{"formula": "alpha-quartz SiO2", "sg": "P3221", "case": "Al on Si's site, charge 0, spin 1/2, about C1 symmetry, nucleus: O with 1 Si at 1.60 Å and 1 Al at 1.71 Å, 2.67 Å from the atom with the most spin", "xc": "DD-PBE0 on HSE06 geometries", "remark": "HSE06, which gave the structure, may spread the hole too far; the sign means little, as η is near 1", "quadrupole coupling eQVzz/h of ¹⁷O [MHz]": -3.80}
{"formula": "monoclinic hafnium dioxide", "case": "Au-for-Hf substitution (AuHf), charge -2, spin 1/2, about C1 symmetry, nucleus: O with 3 Hf at 2.13 to 2.18 Å and 1 Au at 2.23 Å, 2.23 Å from the atom with the most spin", "xc": "r²SCAN on HSE06 geometries", "quadrupole coupling eQVzz/h of ¹⁷O [MHz]": -2.42, "net spin on the atom (in its Voronoi cell) [electrons]": 0.124}